Calculated properties

| Formula | Case | Functional | Remark | Result |
|---|---|---|---|---|
| aq. reaction producing H₂O + SiH(OH)₂(GeH₃) from H₂O₂ + SiH₂(OH)(GeH₃) | undissociated molecules at 1 mol/L in pure water, no explicit solvent | DLPNO-CCSD(T)/CBS//B3LYP-D4 plus ωB97M-V/SMD solvation | checked against only a few measurements | ΔG_rxn at 25 °C -449.3 kJ mol⁻¹ |
| the aqueous reaction CH3C(O)OOH + Si(NH2)3(SiH3) → CH3COOH + Si(NH2)3(OSiH3) | undissociated molecules at 1 mol/L in pure water, no explicit solvent | r2SCAN-D4/SMD//B3LYP-D4 | checked against only a few measurements | ΔG_rxn at 25 °C -530.0 kJ mol⁻¹ |
| reaction between CH₃COOH and Si(OH)₃(OSiF₃) in aqueous solution giving SiF₃(OC(O)(CH₃)) and Si(OH)₄ | undissociated molecules at 1 mol/L in pure water, no explicit solvent | DLPNO-CCSD(T)/CBS//B3LYP-D4 plus ωB97M-V/SMD solvation | checked against only a few measurements | ΔG_rxn at 25 °C 39.7 kJ mol⁻¹ |
| aq. reaction producing NH₃ + P(O)(OH)₂(OGeF₃) from H₃PO₄ + GeF₃(NH₂) | undissociated molecules at 1 mol/L in pure water, no explicit solvent | DLPNO-CCSD(T)/CBS//B3LYP-D4 plus ωB97M-V/SMD solvation | checked against only a few measurements | ΔG_rxn at 25 °C 24.9 kJ mol⁻¹ |
| aq. reaction producing HCl + SiF(OH)(SiH₃)₂ from SiHF(SiH₃)₂ + HOCl | undissociated molecules at 1 mol/L in pure water, no explicit solvent | ωB97M-V/SMD//B3LYP-D4 | checked against only a few measurements | ΔG_rxn at 25 °C -347.8 kJ mol⁻¹; ΔrE (electronic) -355.6 kJ mol⁻¹ |
| aq. reaction producing HCl + SiHF(SiH₃)(OSiH₃) from SiHF(SiH₃)₂ + HOCl | undissociated molecules at 1 mol/L in pure water, no explicit solvent | PBE0-D3(BJ)/SMD//B3LYP-D4 | checked against only a few measurements | ΔG_rxn at 25 °C -417.3 kJ mol⁻¹ |
| aq. reaction producing HCl + GeH₃(OH) from HOCl + GeH₄ | undissociated molecules at 1 mol/L in pure water, no explicit solvent | PBE0-D3(BJ)/SMD//B3LYP-D4 | checked against only a few measurements | ΔG_rxn at 25 °C -267.6 kJ mol⁻¹ |
| aq. reaction producing H₂O + Si(OH)₂(OOH)(OSiH₃) from H₂O₂ + Si(OH)₃(OSiH₃) | undissociated molecules at 1 mol/L in pure water, no explicit solvent | DLPNO-CCSD(T)/CBS//B3LYP-D4 plus ωB97M-V/SMD solvation | checked against only a few measurements | ΔG_rxn at 25 °C 23.8 kJ mol⁻¹ |
| the aqueous reaction H2O2 + Si(OH)3(Ge(SiH3)3) → H2O + Si(OH)3(OGe(SiH3)3) | undissociated molecules at 1 mol/L in pure water, no explicit solvent | ωB97M-V/C-PCM//B3LYP-D4 | checked against only a few measurements | ΔG_rxn at 25 °C -438.7 kJ mol⁻¹ |
| the aqueous reaction HOCl + SiH(SiH3)2(OSiH3) → HCl + Si(OH)(SiH3)2(OSiH3) | undissociated molecules at 1 mol/L in pure water, no explicit solvent | r2SCAN-D4/SMD//B3LYP-D4 | checked against only a few measurements | ΔG_rxn at 25 °C -345.0 kJ mol⁻¹ |
| aq. reaction producing Sn(OH)(OOH) + Sn(OH)₂ from H₂O₂ + Sn(OH)(OSnOH) | undissociated molecules at 1 mol/L in pure water, no explicit solvent | ωB97M-V/C-PCM//B3LYP-D4 | checked against only a few measurements | ΔG_rxn at 25 °C 10.5 kJ mol⁻¹ |
| the aqueous reaction SiF3(Si(GeH3)3) + H2O → SiF3(OH) + SiH(GeH3)3 | undissociated molecules at 1 mol/L in pure water, no explicit solvent | PBE0-D3(BJ)/SMD//B3LYP-D4 | checked against only a few measurements | ΔG_rxn at 25 °C -85.0 kJ mol⁻¹ |